## monoclinic FeCo₂Pd₂Pt in Cm
EAM (force field) results
remark: doubtful: the cell and its end members may not have kept one structure
energy of mixing from FeCo2Pd3 and FeCo2Pt3 in the P3m1 structure: 9.309 meV/atom

## monoclinic Fe₂Co₄Pd₃Pt₃ in Cm
r2SCAN results
remark: doubtful: it includes the strain energy of another functional's geometry
energy of mixing from FeCo2Pd3 and FeCo2Pt3 in the P3m1 structure: -9.105 meV/atom